Computed values

crystal & system & functional & remark & formation energy relative to NH3(g) and H2(g) [eV] \\
\hline
NH2 adsorbed on Mo(110) precovered with 1.7 (Cp) per nm² & 1.75 nm² cell & optB88-vdW//rev-vdW-DF2 & the same calculation in rev-vdW-DF2 missed its lab check on clean surfaces & -1.18 \\
NH2(ads) on Ir(111) (1.2 CH3C5H4/nm² preadsorbed) & supercell area of 1.61 nm² & r2SCAN+rVV10//rev-vdW-DF2 & the same calculation in rev-vdW-DF2 missed its lab check on clean surfaces & -0.39 \\